Calculated properties

Crystal  System  Method  Remark  Result
the aqueous cleavage of the Si-Ge bond of SiH(GeH3)2-GeH3 (a cluster model of SiGe) by NH2O⁻  3 further explicit waters, etchant at 1 mol/L, associative path  PBE0-D3(BJ)/SMD//B3LYP-D4  this method missed its lab check  Gibbs free energy of the reactant complex relative to the separated reactants at 25 °C 27.7 kJ mol⁻¹; G(first intermediate, adduct) − G(separated reactants) at 25 °C 10.9 kJ mol⁻¹; Gibbs energy of the 2nd intermediate with respect to the infinitely separated reactants at 25 °C (bond ruptured, new group attached to the centre) 32.8 kJ mol⁻¹; free energy of the H-transfer transition state TS3 relative to the isolated reactants at 25 °C 72.4 kJ mol⁻¹; G(product complex) − G(separated reactants) at 25 °C -19.7 kJ mol⁻¹
the aqueous cleavage of the Si-O bond of Si(CH2CH2CF3)(CH3)2-OSiH3 (a cluster model of a silylated oxide or low-k film) by HF2⁻  3 further explicit waters, etchant at 1 mol/L, associative path  r2SCAN-D4/SMD//B3LYP-D4  this method missed its lab check  Gibbs free energy of the reactant complex relative to the separated reactants at 25 °C 33.0 kJ mol⁻¹; Gibbs free energy of the first transition state (Si-F bond formation and 2 H transfers) relative to the separated reactants at 25 °C 84.2 kJ mol⁻¹; ΔG_IM relative to the sum of the isolated reactants (adduct intermediate, T = 25 °C) 77.9 kJ mol⁻¹; Gibbs free energy ΔG at 25 °C of the second transition state, in which the Si–O bond breaks and H is transferred, referenced to infinitely separated reactants 82.2 kJ mol⁻¹; G(product complex) − G(separated reactants) at 25 °C 25.5 kJ mol⁻¹
the aqueous cleavage of the Si-C bond of SiF3-CH2SiH3 (a cluster model of SiC or SiCO) by NH2O⁻  3 further explicit waters, etchant at 1 mol/L, associative path  PBE0-D3(BJ)/SMD//B3LYP-D4  this method missed its lab check  Gibbs free energy of the reactant complex relative to the separated reactants at 25 °C 27.1 kJ mol⁻¹; G(first intermediate, adduct) − G(separated reactants) at 25 °C -41.6 kJ mol⁻¹; ΔG of TS2 vs. separated reactants (Si–O formation, 25 °C) 3.6 kJ mol⁻¹; G_rel of intermediate 2 (adduct, 25 °C, reference: reactants at infinite separation) -5.6 kJ mol⁻¹; Gibbs free energy change at 25 °C from the separated reactants to the third transition state (3 H transfers) 25.6 kJ mol⁻¹; Gibbs free energy of the third intermediate (adduct) relative to the separated reactants at 25 °C -3.8 kJ mol⁻¹
water-induced Si–Br bond scission in the Si(SiH₃)₃–Br cluster model of post-halogen-etch Si in aqueous media  no further explicit solvent waters, etchant at 1 M, direct pathway, no adduct  r2SCAN-D4/SMD//B3LYP-D4  this method missed its lab check  Gibbs free energy of the reactant complex relative to the separated reactants at 25 °C 18.0 kJ mol⁻¹; G(product complex) − G(separated reactants) at 25 °C 39.2 kJ mol⁻¹
reaction of the OH⁻ anion with InF₂(H₂O)–NHIn(OH)₂(H₂O) (model compound for InN) that cleaves the In–N linkage in water  hydrolytic pathway, 1 M etchant, 3 added explicit waters  PBE0-D3(BJ)/SMD//B3LYP-D4  this method missed its lab check; includes the metal's uptake of water; the metal may hold too few waters; forms with a further bridge, which can be much lower, were left out  Gibbs free energy of the reactant complex relative to the separated reactants at 25 °C -60.3 kJ mol⁻¹; Gibbs free energy of activation for In–N bond cleavage at 25 °C relative to the separated reactants 3.0 kJ mol⁻¹; G(product complex) − G(separated reactants) at 25 °C -64.3 kJ mol⁻¹
Si-H bond cleavage in SiH(SiH₃)F-H (Si cluster model) by aqueous HF  3 additional explicit H₂O, etchant at 1 mol L⁻¹, associative reaction path  DLPNO-CCSD(T)/CBS//B3LYP-D4 plus ωB97M-V/SMD solvation  this method missed its lab check  Gibbs free energy of the reactant complex relative to the separated reactants at 25 °C 30.7 kJ mol⁻¹; ΔG_IM relative to the sum of the isolated reactants (adduct intermediate, T = 25 °C) 46.0 kJ mol⁻¹; Gibbs free energy of TS2 (Si–H bond cleavage with H transfer) relative to the separated reactants at 25 °C 66.9 kJ mol⁻¹; G(product complex) − G(separated reactants) at 25 °C -64.2 kJ mol⁻¹
the aqueous cleavage of the Si-C bond of SiF3-C≡CH (a cluster model of a low-k film, as made or after a plasma) by water  3 further explicit waters, in pure water, associative path  PBE0-D3(BJ)/SMD//B3LYP-D4  this method missed its lab check  Gibbs free energy of the reactant complex relative to the separated reactants at 25 °C 20.5 kJ mol⁻¹; G(first intermediate, adduct) − G(separated reactants) at 25 °C 3.0 kJ mol⁻¹; G_rel of intermediate 2 (adduct, 25 °C, reference: reactants at infinite separation) -3.1 kJ mol⁻¹; Gibbs energy of the third transition state relative to the separated reactants (Si-C breaks and 2 H transfers, 25 °C) 70.2 kJ/mol; G(product complex) − G(separated reactants) at 25 °C -42.8 kJ mol⁻¹
the aqueous cleavage of the Hf-O bond of Hf(OH)3-OY(OH)2(H2O) (a cluster model of doped or mixed HfO2) by acid hydrolysis with H3O⁺  3 further explicit waters, etchant at 1 mol/L, hydrolysis  PBE0-D3(BJ)/SMD//B3LYP-D4  this method missed its lab check; includes the metal's uptake of water; the metal may hold too few waters; forms with a further bridge, which can be much lower, were left out  Gibbs free energy of the reactant complex relative to the separated reactants at 25 °C -124.1 kJ mol⁻¹
etch reaction of GeH(GeH₃)₂-GeH₃ with NH₄⁺/HF₂⁻ (germanium cluster model, Ge-Ge bond breaking, aqueous)  microsolvated by 3 additional H2O, c(preassociated etchant) = 1 mol/L, direct path without an adduct  PBE0-D3(BJ)/SMD//B3LYP-D4  this method missed its lab check  Gibbs free energy of the reactant complex relative to the separated reactants at 25 °C 21.9 kJ mol⁻¹; Gibbs free energy change from the separated reactants to the bond-cleaved intermediate bearing a new group on the central atom at 25 °C 152.2 kJ mol⁻¹; G(product complex) − G(separated reactants) at 25 °C 62.0 kJ mol⁻¹
B–O bond cleavage in B(OH)₂-OSi(OH)₃ (a borosilicate glass cluster model) by HF₂⁻ in aqueous solution  no additional explicit waters, 1 M etchant, associative pathway  PBE0-D3(BJ)/SMD//B3LYP-D4  this method missed its lab check; with so few waters the separated reactants lie too high, so the etchant seems too reactive  Gibbs free energy of the reactant complex relative to the separated reactants at 25 °C -12.6 kJ mol⁻¹; relative Gibbs energy of TS1 (B-F bond forming and H transfer, 25 °C, separated reactants taken as zero) 23.9 kJ mol⁻¹; ΔG_IM relative to the sum of the isolated reactants (adduct intermediate, T = 25 °C) -10.3 kJ mol⁻¹; Gibbs free energy ΔG at 25 °C of the second transition state, in which the B–O bond breaks and H is transferred, referenced to infinitely separated reactants 47.8 kJ mol⁻¹; G(product complex) − G(separated reactants) at 25 °C -25.2 kJ mol⁻¹
reaction of the HF₂⁻ anion with SiF₃–OSi(OH)₃ (model compound for SiO₂) that cleaves the Si–O linkage in water  6 additional explicit H₂O, etchant at 1 mol L⁻¹, associative reaction path  LC-ωPBE-D3(BJ)/SMD//B3LYP-D4  this method missed its lab check  Gibbs free energy of the reactant complex relative to the separated reactants at 25 °C 9.5 kJ mol⁻¹; G(TS1) − G(separated reactants) for Si–F formation at 25 °C 20.9 kJ mol⁻¹; G(first intermediate, adduct) − G(separated reactants) at 25 °C -28.1 kJ mol⁻¹; free energy of the Si–F bond-forming/H-transfer transition state TS2 at 25 °C relative to the reactants at infinite separation -4.0 kJ mol⁻¹; G_rel of intermediate 2 (adduct, 25 °C, reference: reactants at infinite separation) -41.3 kJ mol⁻¹; Gibbs free energy of the third intermediate (adduct) relative to the separated reactants at 25 °C -42.7 kJ mol⁻¹
aqueous OH⁻ attack on the Si-H bond of SiH₂(SiH₃)-H, a cluster model of silicon, in the presence of N(CH₃)₄⁺  with 3 extra water molecules treated explicitly, 1 mol L⁻¹ preassembled etchant, via an associative pathway  r2SCAN-D4/SMD//B3LYP-D4  this method missed its lab check  Gibbs free energy of the reactant complex relative to the separated reactants at 25 °C 28.7 kJ mol⁻¹; G(TS1) − G(separated reactants) for Si–O formation at 25 °C 46.8 kJ mol⁻¹; ΔG_IM relative to the sum of the isolated reactants (adduct intermediate, T = 25 °C) 33.5 kJ mol⁻¹; Gibbs free energy of TS2 (Si–H bond cleavage with H transfer) relative to the separated reactants at 25 °C 53.8 kJ mol⁻¹; G(product complex) − G(separated reactants) at 25 °C -62.6 kJ mol⁻¹
Si cluster model SiH(SiH₃)₂-H undergoing Si-H oxidation by aqueous HO₂⁻  extra explicit H2O: 2, etchant: 1 mol/L, reaction type: multistep oxidation  LC-ωPBE-D3(BJ)/SMD//B3LYP-D4  this method missed its lab check  Gibbs free energy of the reactant complex relative to the separated reactants at 25 °C 33.0 kJ mol⁻¹; G(TS1) − G(separated reactants) for Si–O formation at 25 °C 38.5 kJ mol⁻¹; ΔG_IM relative to the sum of the isolated reactants (adduct intermediate, T = 25 °C) 37.9 kJ mol⁻¹; ΔG‡ of TS2 for H transfer with O–H formation, Si–H cleavage and O–O cleavage at 25 °C, measured from the separated reactants 112.2 kJ mol⁻¹; G(product complex) − G(separated reactants) at 25 °C -408.8 kJ mol⁻¹
aqueous-phase oxidation of the Si-Si bond of SiH₃-SiH₃ (Si cluster model) by HO₂⁻  extra explicit H2O: 4, etchant: 1 mol/L, reaction type: multistep oxidation  LC-ωPBE-D3(BJ)/SMD//B3LYP-D4  this method missed its lab check  Gibbs free energy of the reactant complex relative to the separated reactants at 25 °C 19.2 kJ mol⁻¹; G(TS1) − G(separated reactants) for Si–O formation at 25 °C 35.6 kJ mol⁻¹; ΔG_IM relative to the sum of the isolated reactants (adduct intermediate, T = 25 °C) 29.0 kJ mol⁻¹; G_rel of TS2 (Si–O formation + Si–Si scission + O–O scission + H transfer, 25 °C, zero at isolated reactants) 87.6 kJ mol⁻¹; G(product complex) − G(separated reactants) at 25 °C -493.2 kJ mol⁻¹
HCl-mediated Ge–Se bond scission in the GeSe model cluster GeH₂(OH)-SeGeH₃ in water  with 3 extra water molecules treated explicitly, 1 mol L⁻¹ preassembled etchant, via an associative pathway  r2SCAN-D4/SMD//B3LYP-D4  this method missed its lab check  Gibbs free energy of the reactant complex relative to the separated reactants at 25 °C 11.3 kJ mol⁻¹; ΔG_IM relative to the sum of the isolated reactants (adduct intermediate, T = 25 °C) 41.6 kJ mol⁻¹; Gibbs free energy of TS2 (Ge–Se bond cleavage) relative to the separated reactants at 25 °C 58.8 kJ mol⁻¹; G(product complex) − G(separated reactants) at 25 °C 35.2 kJ mol⁻¹
combined attack of HF and H₃O⁺ on a Ti(OH)₃-OTi(OH)₃ cluster representing TiO₂ with Ti–O bond rupture in aqueous medium  with 3 extra waters treated explicitly, 1 mol L⁻¹ preassembled etchant, metal first coordinates the incoming group  ωB97M-V/C-PCM//B3LYP-D4  this method missed its lab check; includes the metal's uptake of water; the metal may hold too few waters; forms with a further bridge, which can be much lower, were left out  Gibbs free energy of the reactant complex relative to the separated reactants at 25 °C -57.4 kJ mol⁻¹; relative Gibbs energy of TS1 (Ti-F bond forming and H transfer, 25 °C, separated reactants taken as zero) -45.4 kJ mol⁻¹; ΔG of the intermediate vs. separated reactants (bond intact, new ligand other than H2O on the metal, 25 °C) -107.6 kJ mol⁻¹; G(product complex) − G(separated reactants) at 25 °C -66.1 kJ mol⁻¹
HCl-mediated Cd–S bond scission in the CdS model cluster Cd(OH)(H₂O)₂-SH in water  with 3 extra waters treated explicitly, 1 mol L⁻¹ preassembled etchant, metal first coordinates the incoming group  ωB97M-V/SMD//B3LYP-D4  this method missed its lab check; includes the metal's uptake of water; the metal may hold too few waters  Gibbs free energy of the reactant complex relative to the separated reactants at 25 °C -74.8 kJ mol⁻¹; G(TS1) − G(separated reactants) for Cd–Cl formation at 25 °C -69.9 kJ mol⁻¹; ΔG of the intermediate vs. separated reactants (bond intact, new ligand other than H2O on the metal, 25 °C) -89.8 kJ mol⁻¹; Gibbs free energy of TS2 (Cd–S bond cleavage) relative to the separated reactants at 25 °C -31.7 kJ mol⁻¹; G(product complex) − G(separated reactants) at 25 °C -35.5 kJ mol⁻¹
H₃O⁺-assisted cleavage of the Si-Si bond in the silicon model cluster SiH₂F-SiH₃ by HF in water  with 3 extra water molecules treated explicitly, 1 mol L⁻¹ preassembled etchant, via an associative pathway  DLPNO-CCSD(T)/CBS//B3LYP-D4 plus ωB97M-V/SMD solvation  this method missed its lab check  Gibbs free energy of the reactant complex relative to the separated reactants at 25 °C 34.3 kJ mol⁻¹; ΔG_IM relative to the sum of the isolated reactants (adduct intermediate, T = 25 °C) 54.4 kJ mol⁻¹; G_rel(TS2) for Si-Si scission and H transfer (T = 25 °C, isolated reactants = 0) 125.4 kJ mol⁻¹; G(product complex) − G(separated reactants) at 25 °C -96.9 kJ mol⁻¹
cleavage of the Si–N bond of the silicon nitride cluster model SiF₃-N(SiH₃)₂ by HF in aqueous solution  2 additional explicit H₂O, etchant at 1 mol L⁻¹, associative reaction path  DLPNO-CCSD(T)/CBS//B3LYP-D4 plus ωB97M-V/SMD solvation  this method missed its lab check  Gibbs free energy of the reactant complex relative to the separated reactants at 25 °C 33.3 kJ mol⁻¹; relative Gibbs energy of TS1 (Si-F bond forming and H transfer, 25 °C, separated reactants taken as zero) 45.3 kJ mol⁻¹; G(first intermediate, adduct) − G(separated reactants) at 25 °C 22.9 kJ mol⁻¹; G(TS2, 2 H transfers) − G(separated reactants) at 25 °C 40.5 kJ mol⁻¹; G_rel of intermediate 2 (adduct, 25 °C, reference: reactants at infinite separation) 6.3 kJ mol⁻¹; relative Gibbs energy of the third transition state (Si-O bond formation, 25 °C, separated reactants = 0) 19.2 kJ mol⁻¹
aqueous H₂O₂ oxidation of the Ge–H bond in the SiGe model cluster Ge(GeH₃)(SiH₃)₂–H  3 additional explicit water molecules, 1 M etchant, single-step oxidation  ωB97M-V/C-PCM//B3LYP-D4  this method missed its lab check  Gibbs free energy of the reactant complex relative to the separated reactants at 25 °C 40.5 kJ mol⁻¹; G(product complex) − G(separated reactants) at 25 °C -321.3 kJ mol⁻¹
the aqueous cleavage of the Si-Ge bond of SiH(GeH3)(OH)-GeH3 (a cluster model of SiGe) by water (helped by H3PO4)  3 further explicit waters, etchant at 1 mol/L, direct path with no adduct  PBE0-D3(BJ)/SMD//B3LYP-D4  this method missed its lab check  Gibbs free energy of the reactant complex relative to the separated reactants at 25 °C 9.9 kJ mol⁻¹; G(TS1) − G(separated reactants) at 25 °C (forming Si–O and breaking Si–Ge with H transfer) 92.5 kJ mol⁻¹; Gibbs free energy change from the separated reactants to the bond-cleaved intermediate bearing a new group on the central atom at 25 °C 78.2 kJ mol⁻¹; G(TS2, 2 H transfers) − G(separated reactants) at 25 °C 73.5 kJ mol⁻¹; G(product complex) − G(separated reactants) at 25 °C -44.1 kJ mol⁻¹
aqueous cleavage of the Si-O bond of Si(NH2)(OH)2-OSiH3 (a cluster model of silicon oxynitride) by HO2⁻ (keeping its O-O bond)  3 additional explicit H₂O, etchant at 1 mol L⁻¹, associative reaction path  LC-ωPBE-D3(BJ)/SMD//B3LYP-D4  this method missed its lab check  Gibbs free energy of the reactant complex relative to the separated reactants at 25 °C -1.1 kJ mol⁻¹; relative Gibbs energy of TS1 (Si-O bond forming and H transfer, 25 °C, separated reactants taken as zero) 44.2 kJ mol⁻¹; G(first intermediate, adduct) − G(separated reactants) at 25 °C 7.5 kJ mol⁻¹; G(TS2) − G(separated reactants) for H transfer at 25 °C 21.7 kJ mol⁻¹; G_rel of intermediate 2 (adduct, 25 °C, reference: reactants at infinite separation) -0.7 kJ mol⁻¹; relative Gibbs energy of the third transition state (Si-O bond formation, 25 °C, separated reactants = 0) 34.6 kJ mol⁻¹
aqueous oxidation of the Si-Si bond of Si(OH)3-SiH2CH3 (a cluster model of carbon-doped silicon) by HO2⁻  extra explicit H2O: 3, etchant: 1 mol/L, reaction type: multistep oxidation  ωB97M-V/SMD//B3LYP-D4  this method missed its lab check  Gibbs free energy of the reactant complex relative to the separated reactants at 25 °C -11.5 kJ mol⁻¹; G(TS1) − G(separated reactants) for Si–O formation at 25 °C 26.7 kJ mol⁻¹; ΔG_IM relative to the sum of the isolated reactants (adduct intermediate, T = 25 °C) 4.9 kJ mol⁻¹; G_rel of TS2 (Si–O formation + Si–Si scission + O–O scission + H transfer, 25 °C, zero at isolated reactants) 28.9 kJ mol⁻¹; G(product complex) − G(separated reactants) at 25 °C -571.4 kJ mol⁻¹
acid hydrolysis of the Ge-Ge bond of Ge(GeH₃)₃-GeH₃ with H₃O⁺ in aqueous solution (germanium cluster model)  adduct-free direct pathway, 1 M etchant, 3 added explicit waters  LC-ωPBE-D3(BJ)/SMD//B3LYP-D4  this method missed its lab check  Gibbs free energy of the reactant complex relative to the separated reactants at 25 °C 30.1 kJ mol⁻¹; ΔG‡ relative to separated reactants (Ge-O forming, Ge-Ge breaking, 2 H transfers, 25 °C) 195.8 kJ mol⁻¹; G(product complex) − G(separated reactants) at 25 °C 59.5 kJ mol⁻¹